Calculations on F_O–Ti_Hf in monoclinic hafnium dioxide (charge 0, spin 1/2, on the O site with 3 Hf at a mean 2.08 Å, about C1 symmetry, nucleus: Hf with 7 O at 2.04 to 2.25 Å, 3.32 Å from the atom with the most spin) with DD-PBE0 on HSE06 geometries (remark: hardly checked against measurements for such a metal; the isotropic part lacks core polarization) yield an isotropic hyperfine coupling constant of ¹⁷⁷Hf of 6.08 MHz and an axial part (A∥ − A_iso)/2 of the ¹⁷⁷Hf hyperfine tensor of 0.26 MHz.